Calculations on Hg3MgS3O (space group P3m1, trigonal) with GGA-PBEsol yield a theoretical band gap of 0.00 eV.